First-principles data

1. P-for-Nb substitution in amorphous Ni60Nb40, mean value over the sites sampled: r²SCAN (remark: this method missed its lab check; a learned potential made the glass; some hops differ from the host atom's; only 1 site gave a value; sites were chosen for an easy hop of the host's atom) vacancy-hop activation energy relative to Nb self-diffusion (migration barrier difference minus binding energy) -0.64 eV
2. Ir-for-Nb substitution in amorphous NbN, mean value over the sites sampled: PBEsol on r²SCAN geometries (remark: not checked against measurements; a learned potential made the glass; some hops end in hardly any well; some hops don't start from their lowest state; sites were chosen for an easy hop of the host's atom) vacancy-hop activation energy relative to Nb self-diffusion (migration barrier difference minus binding energy) 0.23 eV